## thallium cadmium chloride (TlCdCl3) (Imma), mercury replacing thallium, on 1 of 6 sublattice sites
HLE17 results
net spin moment of the cell: 1 μB
largest spin moment on one atom: 0.488 μB

## BaZnTe2O7 (Ama2), iodine replacing tellurium (6-fold site), on 1 of 8 sublattice sites
r2SCAN meta-GGA results
net spin moment of the cell: 1 μB
largest spin moment on one atom: 0.184 μB

## MnGeO3 (C2/c), Bi substituting for Ge, 1 in 8
r²SCAN+rVV10 results
remark: not the ground state
net spin moment of the cell: 39 μB
largest spin moment on one atom: 4.362 μB

## zinc-blende boron phosphide (F-43m), copper replacing boron, on 1 of 27 sublattice sites
MS2 results
remark: doubtful
net spin moment of the cell: 0.298 μB
largest spin moment on one atom: 0.056 μB